Simulation summary

amorphous SiO2 with 4.1 OH per nm², reaction O-H* + AlMe2(OiPr) → O-AlMe(OiPr)* + CH4 (AlMe2(OiPr) = isopropoxodimethylaluminium) at a full inhibitor layer of bis(dimethylamino)dimethylsilane (bound by SiMe2(NMe2)2 + H* → SiC4H12N* + C2H7N; 2.1 per nm²), 1.45 nm² cell, gas at 10 Pa by transition-state theory on ωB97M-V//r2SCAN+rVV10 (remark: not checked against measurements; one patch of a glass that a learned potential made; the slab has a lower form; with estimated vibrations) → log10 of the net rate per site in s⁻¹, ignoring competing reactions (150 °C) -1.7, log10 of the net rate per site in s⁻¹, ignoring competing reactions (250 °C) -1.6, log10 of the net rate per site in s⁻¹, ignoring competing reactions (350 °C) -1.7